At the DFT-HSE06 level, a near-interface oxygen vacancy in the Al2O3/As-terminated In0.5Ga0.5As(001) stack (interface 1 (upper In0.5Ga0.5As(001), As-terminated, against Al2O3) + 1.8 Å into a-Al2O3, site with 4 bonded Al) (remark: one site in one model; shallow levels aren't counted) shows an equilibrium defect charge state across the full band gap of In0.5Ga0.5As of 0.00 e.